DFT results

crystal, symmetry, case, functional, result
NbCu₄, Pmma, -, r2SCAN, mass density 9.06 g/cm3; formation energy with respect to competing phases 14 meV per atom; E_coh 4.40 eV per atom; DOS(E_F) 0.30 per eV per atom
AlSbO₃S, P1̄, -, r2SCAN+rVV10, mass density 3.77 g/cm3; formation energy with respect to competing phases 45 meV per atom; E_coh 5.03 eV per atom
In₂SnS₅, Cm, -, r2SCAN+rVV10, mass density 4.54 g/cm3; E_coh 3.67 eV per atom; DOS(E_F) 0.07 per eV per atom
LaAl₄Si₃, P3̄, -, r2SCAN, mass density 3.17 g/cm3; formation energy with respect to competing phases 79 meV per atom; E_coh 4.25 eV per atom; DOS(E_F) 0.19 per eV per atom
MoGaB, P6̄m2, -, r2SCAN, mass density 7.63 g/cm3; E_coh 5.22 eV per atom; DOS(E_F) 0.379 per eV per atom
Y2Sc3Ni3, Pbcm, -, r2SCAN, mass density 5.00 g/cm3; formation energy with respect to competing phases 32 meV per atom; E_coh 4.60 eV per atom; DOS(E_F) 0.73 per eV per atom
La₂TiWS₆, P2₁/m, -, r2SCAN+rVV10, mass density 5.88 g/cm3; formation energy with respect to competing phases 79 meV per atom; E_coh 5.84 eV per atom; DOS(E_F) 0.15 per eV per atom
Sc3V3CH, Cm, -, r2SCAN, mass density 4.12 g/cm3; E_coh 4.62 eV per atom; DOS(E_F) 0.263 per eV per atom
Co₂BPSe₆, P2₁/c, -, r2SCAN+rVV10, mass density 5.51 g/cm3; formation energy with respect to competing phases -15 meV per atom; E_coh 3.94 eV per atom
Tl₂RaGeTe₄, I4̄2m, -, r2SCAN, mass density 6.89 g/cm3; formation energy with respect to competing phases 19 meV per atom; E_coh 3.01 eV per atom
NaAg2Fe5S9, P21, -, r2SCAN, mass density 3.62 g/cm3; formation energy with respect to competing phases 33 meV per atom; E_coh 3.89 eV per atom
Ba₃SnO, Cmcm, -, r2SCAN, mass density 5.45 g/cm3; formation energy with respect to competing phases 199 meV per atom; E_coh 3.87 eV per atom; DOS(E_F) 0.23 per eV per atom
Pb₃Se₄, P2₁, -, r2SCAN+rVV10, mass density 7.74 g/cm3; formation energy with respect to competing phases 17 meV per atom; E_coh 3.43 eV per atom
BaGe₂NbN₅, P2₁, -, r2SCAN, mass density 5.25 g/cm3; formation energy with respect to competing phases 30 meV per atom; E_coh 5.14 eV per atom
YCoC₂, Amm2, -, r2SCAN, mass density 5.98 g/cm3; formation energy with respect to competing phases 5 meV per atom; E_coh 6.40 eV per atom; DOS(E_F) 0.35 per eV per atom
V₂ZnSi₃, P1̄, -, r2SCAN, mass density 5.41 g/cm3; formation energy with respect to competing phases 94 meV per atom; E_coh 4.46 eV per atom; DOS(E_F) 0.47 per eV per atom
LiSbF6, R-3, -, r2SCAN+rVV10, mass density 4.19 g/cm3; formation energy with respect to competing phases -149 meV per atom; E_coh 4.00 eV per atom
Hg₃BeS₄, P3₁, -, r2SCAN+rVV10, mass density 6.98 g/cm3; formation energy with respect to competing phases 74 meV per atom; E_coh 2.72 eV per atom
Ga2IrO5, C2/c, -, r2SCAN, mass density 8.56 g/cm3; formation energy with respect to competing phases 38 meV per atom; E_coh 5.00 eV per atom; DOS(E_F) 0.21 per eV per atom
SrAl₃B, Amm2, -, r2SCAN, mass density 3.05 g/cm3; formation energy with respect to competing phases 34 meV per atom; E_coh 4.04 eV per atom; DOS(E_F) 0.25 per eV per atom
CaPdN, P4₂/mmc, -, r2SCAN, mass density 5.34 g/cm3; E_coh 4.28 eV per atom; DOS(E_F) 0.41 per eV per atom
Co₃NiIn₆, P3m1, non-spin-polarized, r2SCAN, mass density 8.82 g/cm3; E_coh 3.27 eV per atom; DOS(E_F) 0.864 per eV per atom
BiPtTiO₆, P3̄, -, r2SCAN+rVV10, mass density 8.33 g/cm3; formation energy with respect to competing phases 78 meV per atom; E_coh 5.13 eV per atom
Ba₃Ca₄Gd₃Lu₃NiTe₁₂, R3, -, r2SCAN, mass density 5.99 g/cm3; formation energy with respect to competing phases 65 meV per atom; E_coh 4.38 eV per atom